Sr2Mg3Ga5 (space group C222) by phonons alone in r²SCAN, at 300 K => electron MFP at 300 K from r²SCAN 13.4 nm
tetragonal HfNi₂Si₂ (space group #139) by phonons alone in r²SCAN, at 300 K => electron MFP at 300 K from r²SCAN 8.8 nm
tetragonal LaPdSiH (space group #129) by phonons alone in r²SCAN, at 300 K => electron MFP at 300 K from r²SCAN 5.2 nm
tetragonal ZrNi₂Ga₅ (space group #139) by phonons alone in r²SCAN, at 300 K => electron MFP at 300 K from r²SCAN 8.4 nm
rhombohedral Y₃H₂S₂ (space group #166) by phonons alone in r²SCAN, at 300 K => electron MFP at 300 K from r²SCAN 6.3 nm
tetragonal YNi₂GeP (space group #107) by phonons alone in r²SCAN, at 300 K => electron MFP at 300 K from r²SCAN 8.0 nm
tetragonal PdAl₅ (space group #140) by phonons alone in r²SCAN, at 300 K => electron MFP at 300 K from r²SCAN 13.4 nm
Th2Ag (space group I4/mcm) by phonons alone in r²SCAN, at 300 K => electron MFP at 300 K from r²SCAN 2.5 nm
hexagonal Ti₂B₂C (space group #194) by phonons alone in r²SCAN, at 300 K => electron MFP at 300 K from r²SCAN 32.8 nm
tetragonal LaAuSb₂ (space group #129) by phonons alone in r²SCAN, at 300 K => electron MFP at 300 K from r²SCAN 6.9 nm
tetragonal LaPd₂Be₂C (space group #139) by phonons alone in r²SCAN, at 300 K => electron MFP at 300 K from r²SCAN 22.5 nm
trigonal KThPt₂Sb₂ (space group #164) by phonons alone in r²SCAN, at 300 K => electron MFP at 300 K from r²SCAN 6.5 nm
tetragonal HfSiTe (hafnium silicon telluride) (space group #129) by phonons alone in r²SCAN, at 300 K => electron MFP at 300 K from r²SCAN 17.5 nm
tetragonal CaYSe₂ (space group #123) by phonons alone in r²SCAN, at 300 K => electron MFP at 300 K from r²SCAN 8.2 nm
TcRh3 (space group R-3m) by phonons alone in r²SCAN, at 300 K => electron MFP at 300 K from r²SCAN 5.0 nm
rhombohedral NiCuAl₂Si₂ (space group #160) by phonons alone in r²SCAN, at 300 K => electron MFP at 300 K from r²SCAN 28.7 nm